First-principles data

- amorphous SiO2 (OH/Si = 1/6, modeled as Si36O75H6), reaction Si-OH + HCl → Si-Cl + H2O of one molecule with one Si-OH bond, at one 1.62 Å bond picked as typical, with the attacked Si bonded to 4 O, and the leaving O to 1 H and 1 Si at an angle of 122° to the bond, in the product: r2SCAN+rVV10 (remark: the glass is a bond-switching model) distance between the attacked Si and the Cl of the molecule 2.02 angstrom
- porous carbon-doped oxide (SiCOH) with a methyl-to-silicon ratio of 2:3 (Si27C18O45H54 supercell), reaction Si-CH3 + HCl → Si-Cl + CH4 of one molecule with one Si-CH3 bond, at one 1.84 Å bond picked for a low product, with the attacked Si bonded to 3 O and 1 C, and the leaving C to 3 H and 1 Si at angles of 110°, 111° and 111° to the bond, in the product: r2SCAN+rVV10 (remark: the glass is a bond-switching model) distance between the attacked Si and the Cl of the molecule 2.05 angstrom
- amorphous silicon oxyfluoride (SiOF) whose F atomic fraction is 7% (represented by Si36F8O68), reaction Si-F + HCl → Si-Cl + HF of one molecule with one Si-F bond, at one 1.57 Å bond picked as typical, with the attacked Si bonded to 1 F and 3 O, and the leaving F to 1 Si, in the product: r2SCAN+rVV10 (remark: the glass is a bond-switching model) distance between the attacked Si and the Cl of the molecule 2.01 angstrom
- hydrogenated a-SiCN containing 39 atom % H (Si36N22C28H54 supercell), reaction Si-CH3 + HCl → Si-Cl + CH4 of one molecule with one Si-CH3 bond, at one 1.87 Å bond picked as typical, with the attacked Si bonded to 1 H and 3 C, and the leaving C to 3 H and 1 Si at angles of 105°, 113° and 114° to the bond, in the product: r2SCAN+rVV10 (remark: the glass is a bond-switching model) distance between the attacked Si and the Cl of the molecule 2.09 angstrom